DFT results

| formula | system | theory | remark | log10 of the uptake rate on Ru(0001) over that on AlN (150 °C) | log10 of the uptake rate on Ru(0001) over that on AlN (250 °C) | log10 of the uptake rate on Ru(0001) over that on AlN (350 °C) |
|---|---|---|---|---|---|---|
| bare Ru(0001) versus AlN(0001), with NH2 on three in four of the top Al atoms and NH3 on the rest | initial uptake of tricarbonyl(trimethylenemethane)ruthenium after the inhibitor bis(dimethylamino)dimethylsilane (100 Pa; a layer with a one-molecule gap in each cell wherever it stays), precursor at 10 Pa | transition-state theory on r2SCAN+rVV10 (no better than guessing on published processes) | this method missed its lab check on sticking probabilities; first steps on ideal surfaces, not a film's selectivity; this approach missed its lab check on selectivity; uptake on AlN may be too low; uptake on Ru(0001) may be too high | 19.8 | 16.8 | 14.6 |